Relaxed structures from a DFT study of Mg on Si's site next to interstitial F in SiC (P63mc); 4H polytype

They can include metastable forms, forms that only their symmetry keeps from distorting, and reference structures, such as a clean host or a free molecule. Many lattices were held, and may come from another functional. Learned potentials proposed many of the starting structures, and made any amorphous part.

A supercell with the defect (48 C, 1 F, 1 Mg and 47 Si atoms, net moment 1 μB), relaxed in r2SCAN:
97
Lattice="9.2337 5.3311 0 -9.2337 5.3311 0 0 5.3311 10.0772" pbc="T T T"
Si -6.16 5.339 0.002
Si 0.004 5.337 0.002
F 6.163 4.866 0.881
C -1.536 2.665 1.878
C 1.54 2.667 1.882
C -6.155 5.334 1.893
C -3.078 5.337 1.886
C 0 5.333 1.894
C 3.086 5.33 1.888
C -4.614 8.012 1.899
C -1.541 8.011 1.899
C 1.538 7.998 1.883
C 4.614 7.996 1.878
C -0.008 10.661 1.887
C 6.157 5.302 2.268
Si 0.004 1.775 2.511
Si -4.615 4.446 2.513
Si -1.539 4.445 2.513
Si 1.54 4.442 2.512
Si -6.159 7.107 2.518
Si -3.077 7.11 2.527
Si 0.005 7.106 2.519
Si 3.076 7.105 2.511
Si 6.156 7.159 2.539
Si 1.539 9.773 2.512
Si 4.547 4.418 2.641
Si -1.466 9.748 2.641
C -1.541 4.439 4.411
C 1.545 4.434 4.403
C -6.154 7.102 4.409
C -3.076 7.111 4.425
C 0.002 7.102 4.409
C 3.069 7.099 4.404
C 6.157 7.105 4.425
C 1.536 9.765 4.403
C 4.621 9.771 4.412
C 0.012 12.43 4.404
C -4.645 9.766 4.488
C -1.507 9.766 4.489
Si 0.012 5.322 5.017
Si -7.69 7.994 5.037
Si 1.536 7.994 5.036
Si 4.6 7.989 5.016
Si 7.713 7.988 5.016
Si 3.068 10.653 5.017
Si -3.078 5.331 5.051
Si 3.059 5.334 5.064
Si -4.625 7.993 5.051
Si -1.529 7.993 5.051
Si -3.077 10.657 5.068
Si 0.022 10.665 5.064
C 0.032 5.32 6.887
C -4.622 8.022 6.908
C -1.533 8.021 6.907
C 1.534 7.996 6.925
C 4.588 7.978 6.886
C -6.164 10.67 6.936
C -3.078 10.668 6.943
C 0.009 10.67 6.937
C 3.046 10.651 6.887
C -1.509 13.309 6.886
C 1.545 13.327 6.926
C 6.155 10.67 6.97
Si 6.156 8.803 7.446
Si -1.434 6.273 7.52
Si 3.07 8.89 7.546
Si 4.509 11.605 7.522
Si 0.007 14.22 7.546
Si 1.544 6.225 7.57
Si -6.162 8.9 7.566
Si -3.078 8.884 7.559
Si 0.005 8.899 7.566
Si -4.626 11.546 7.561
Si -1.531 11.545 7.563
Si 1.533 11.556 7.571
C -1.312 6.348 9.335
C 6.155 8.535 9.279
Mg 6.154 10.708 9.255
C 4.391 11.678 9.337
C -3.078 8.884 9.448
C 3.079 8.896 9.442
C -0.003 14.226 9.442
C 1.57 6.229 9.462
C -6.17 8.923 9.456
C 0.016 8.922 9.456
C -4.626 11.531 9.455
C -1.529 11.528 9.457
C 1.507 11.559 9.463
Si -4.64 7.999 10.047
Si -1.517 8.001 10.047
Si 0.011 5.354 10.056
Si 1.538 8.004 10.065
Si -3.077 10.656 10.07
Si 3.068 10.687 10.057
Si -4.648 13.305 10.076
Si -1.509 13.3 10.075
Si 1.541 13.335 10.066

A supercell with the defect (48 C, 1 F, 1 Mg and 47 Si atoms, net moment 1 μB), relaxed in HSE06:
97
Lattice="9.2337 5.3311 0 -9.2337 5.3311 0 0 5.3311 10.0772" pbc="T T T"
Si -6.16 5.34 0.002
Si 0.004 5.338 0.002
Si -4.653 7.971 0.002
Si -1.504 7.967 0.001
F 6.156 4.86 0.889
C -1.536 2.664 1.877
C 1.54 2.667 1.882
C -6.154 5.333 1.893
C -3.078 5.336 1.887
C -0.001 5.333 1.894
C 3.085 5.33 1.888
C -4.615 8.011 1.901
C -1.54 8.01 1.901
C 1.538 7.998 1.883
C 4.614 7.995 1.877
C -0.007 10.661 1.887
C 6.156 5.295 2.255
Si 0.004 1.774 2.511
Si -4.615 4.444 2.513
Si -1.539 4.444 2.513
Si 1.54 4.441 2.512
Si -6.159 7.106 2.519
Si -3.077 7.109 2.528
Si 0.005 7.106 2.519
Si 3.075 7.105 2.511
Si 6.157 7.155 2.537
Si 1.54 9.772 2.511
Si 4.545 4.417 2.644
Si -1.464 9.748 2.643
C -1.541 4.439 4.411
C 1.545 4.433 4.403
C -6.154 7.102 4.41
C -3.076 7.111 4.426
C 0.002 7.102 4.41
C 3.069 7.099 4.404
C 6.157 7.104 4.423
C 1.536 9.765 4.402
C 4.621 9.77 4.411
C 0.012 12.43 4.404
C -4.646 9.766 4.49
C -1.507 9.766 4.49
Si 0.012 5.321 5.016
Si -7.69 7.994 5.037
Si 1.536 7.993 5.036
Si 4.601 7.988 5.015
Si 7.713 7.988 5.015
Si 3.068 10.652 5.016
Si -3.077 5.331 5.05
Si 3.058 5.334 5.064
Si -4.625 7.993 5.051
Si -1.529 7.993 5.05
Si -3.077 10.657 5.068
Si 0.022 10.665 5.065
C 0.032 5.32 6.886
C -4.622 8.023 6.907
C -1.533 8.023 6.907
C 1.534 7.997 6.926
C 4.588 7.979 6.887
C -6.165 10.671 6.937
C -3.078 10.668 6.944
C 0.009 10.671 6.938
C 3.046 10.651 6.886
C -1.51 13.31 6.887
C 1.545 13.328 6.926
C 6.155 10.672 6.969
Si 6.156 8.807 7.441
Si -1.433 6.274 7.518
Si 3.07 8.89 7.546
Si 4.509 11.606 7.519
Si 0.007 14.221 7.546
Si 1.543 6.226 7.571
Si -6.162 8.9 7.566
Si -3.078 8.884 7.559
Si 0.005 8.9 7.566
Si -4.626 11.546 7.561
Si -1.531 11.546 7.563
Si 1.534 11.557 7.571
C -1.309 6.349 9.333
C 6.155 8.528 9.28
Mg 6.154 10.717 9.261
C 4.387 11.68 9.335
C -3.078 8.885 9.448
C 3.079 8.897 9.443
C -0.003 14.228 9.442
C 1.571 6.23 9.462
C -6.172 8.926 9.456
C 0.017 8.925 9.456
C -4.624 11.532 9.456
C -1.53 11.529 9.457
C 1.506 11.56 9.463
Si -4.642 8.001 10.045
Si -1.513 8.003 10.045
Si 0.013 5.356 10.055
Si 1.537 8.005 10.065
Si -3.077 10.656 10.07
Si 3.065 10.688 10.056
Si 1.542 13.336 10.066

A supercell with the defect (48 C, 1 F, 1 Mg and 47 Si atoms, net moment 1 μB), relaxed in PBEsol:
97
Lattice="9.2337 5.3311 0 -9.2337 5.3311 0 0 5.3311 10.0772" pbc="T T T"
Si -6.163 5.339 0.004
Si 0 5.337 0.005
F 6.28 4.904 0.897
C -1.539 2.665 1.88
C 1.538 2.666 1.88
C -6.158 5.335 1.894
C -3.081 5.338 1.886
C -0.002 5.332 1.895
C 3.082 5.33 1.885
C -4.613 8.015 1.893
C -1.542 8.013 1.901
C 1.536 7.998 1.883
C 4.612 7.998 1.879
C -0.012 10.66 1.889
C 6.162 5.309 2.276
Si 0.004 1.774 2.511
Si -4.617 4.447 2.512
Si -1.542 4.446 2.513
Si 1.539 4.441 2.511
Si -6.158 7.11 2.514
Si -3.078 7.113 2.525
Si 0.002 7.107 2.517
Si 3.073 7.105 2.51
Si 6.154 7.162 2.549
Si 1.537 9.773 2.513
Si 4.548 4.421 2.63
Si -1.463 9.744 2.66
C -1.542 4.439 4.409
C 1.547 4.432 4.401
C -6.153 7.103 4.406
C -3.077 7.111 4.423
C 0.001 7.1 4.409
C 3.067 7.098 4.402
C 6.156 7.107 4.432
C 1.535 9.764 4.402
C 4.62 9.771 4.409
C 0.013 12.428 4.403
C -4.642 9.769 4.484
C -1.503 9.764 4.505
Si -3.079 5.33 5.049
Si 0.012 5.319 5.012
Si -7.688 7.993 5.036
Si -4.624 7.994 5.046
Si 1.534 7.992 5.036
Si 4.598 7.99 5.016
Si 7.715 7.988 5.016
Si 3.068 10.653 5.013
Si 3.059 5.334 5.062
Si -1.53 7.988 5.051
Si -3.075 10.658 5.07
Si 0.025 10.665 5.071
C 0.032 5.315 6.883
C -4.622 8.024 6.906
C -1.538 8.02 6.91
C 1.53 7.994 6.925
C 4.581 7.977 6.884
C 3.044 10.649 6.884
C -6.166 10.669 6.937
C -3.079 10.669 6.947
C 0.009 10.669 6.943
C -1.504 13.306 6.883
C 1.546 13.325 6.926
C 6.151 10.667 6.963
Si -1.441 6.263 7.503
Si 6.157 8.791 7.454
Si 3.068 8.889 7.546
Si 4.509 11.603 7.515
Si 0.007 14.216 7.546
Si 1.54 6.223 7.569
Si -6.162 8.898 7.566
Si -3.081 8.885 7.56
Si 0.002 8.895 7.566
Si -4.628 11.548 7.564
Si -1.532 11.546 7.567
Si 1.535 11.555 7.573
C -1.302 6.353 9.325
C 6.155 8.55 9.275
Mg 6.145 10.693 9.251
C 4.391 11.678 9.339
C 3.073 8.895 9.44
C -0.004 14.223 9.441
C 1.566 6.227 9.461
C -6.171 8.922 9.456
C -3.082 8.888 9.45
C 0.011 8.915 9.455
C -4.631 11.534 9.455
C -1.529 11.526 9.46
C 1.505 11.555 9.464
Si 0.013 5.345 10.061
Si -4.641 8.001 10.051
Si -1.527 8.008 10.054
Si 1.536 8.002 10.065
Si 4.594 7.984 10.066
Si -3.08 10.663 10.069
Si 3.064 10.684 10.057
Si -1.523 13.307 10.071
Si 1.539 13.333 10.067

A supercell with the defect (48 C, 1 F, 1 Mg and 47 Si atoms, net moment 1 μB), relaxed in RPBE:
97
Lattice="9.2337 5.3311 0 -9.2337 5.3311 0 0 5.3311 10.0772" pbc="T T T"
Si -6.162 5.339 0.005
Si 0.002 5.337 0.005
F 6.223 4.891 0.893
C -1.538 2.665 1.879
C 1.539 2.667 1.881
C -6.157 5.334 1.894
C -3.079 5.338 1.886
C -0.001 5.332 1.895
C 3.085 5.33 1.886
C -4.614 8.015 1.895
C -1.541 8.012 1.9
C 1.537 7.998 1.883
C 4.613 7.997 1.878
C -0.011 10.66 1.887
C 6.158 5.31 2.287
Si 0.004 1.774 2.511
Si -4.616 4.446 2.512
Si -1.541 4.446 2.513
Si 1.541 4.441 2.511
Si -6.158 7.109 2.516
Si -3.078 7.112 2.526
Si 0.003 7.107 2.517
Si 3.074 7.105 2.511
Si 6.155 7.164 2.549
Si 1.538 9.773 2.512
Si 4.545 4.419 2.64
Si -1.463 9.746 2.654
C -1.542 4.439 4.409
C 1.547 4.432 4.401
C -6.153 7.103 4.407
C -3.077 7.111 4.423
C 0.001 7.101 4.408
C 3.068 7.098 4.402
C 6.157 7.108 4.433
C 1.535 9.764 4.401
C 4.62 9.771 4.409
C 0.013 12.429 4.402
C -4.644 9.768 4.49
C -1.504 9.765 4.501
Si -3.079 5.33 5.048
Si 0.012 5.32 5.012
Si -7.689 7.993 5.036
Si -4.624 7.993 5.048
Si 1.535 7.993 5.036
Si 4.598 7.99 5.016
Si 7.715 7.989 5.016
Si 3.068 10.653 5.013
Si 3.058 5.334 5.065
Si -1.53 7.99 5.05
Si -3.076 10.658 5.071
Si 0.024 10.665 5.069
C 0.033 5.315 6.883
C -4.621 8.024 6.907
C -1.537 8.021 6.909
C 1.531 7.995 6.925
C 4.582 7.977 6.884
C 3.043 10.648 6.883
C -6.166 10.67 6.938
C -3.079 10.669 6.947
C 0.009 10.67 6.942
C -1.504 13.307 6.884
C 1.547 13.326 6.926
C 6.153 10.669 6.962
Si 6.157 8.794 7.448
Si -1.437 6.266 7.506
Si 3.068 8.889 7.546
Si 4.508 11.603 7.514
Si 0.008 14.218 7.546
Si 1.541 6.224 7.57
Si -6.161 8.898 7.567
Si -3.08 8.884 7.56
Si 0.003 8.896 7.566
Si -4.627 11.548 7.564
Si -1.531 11.546 7.567
Si 1.535 11.555 7.573
Mg 6.149 10.699 9.244
C -1.304 6.351 9.327
C 6.155 8.542 9.274
C 4.389 11.679 9.336
C -3.08 8.886 9.45
C 3.076 8.895 9.441
C -0.003 14.224 9.441
C 1.568 6.228 9.462
C -6.17 8.922 9.456
C 0.013 8.917 9.456
C -4.629 11.532 9.456
C -1.528 11.526 9.46
C 1.505 11.556 9.464
Si -4.64 8.001 10.049
Si 0.014 5.348 10.059
Si -1.523 8.006 10.051
Si 1.537 8.003 10.065
Si 4.591 7.981 10.069
Si -3.079 10.66 10.069
Si 3.065 10.684 10.057
Si -1.518 13.304 10.071
Si 1.54 13.333 10.067
